Simulation summary

We ran r²SCAN on tetragonal Al$_{3}$Fe$_{4}$Ga [#123] and found that its atomic volume is 12.8 Å3/atom.

When trigonal Lu$_{3}$P$_{2}$S [#164] is calculated with r²SCAN, the atomic volume is 20.5 Å3/atom.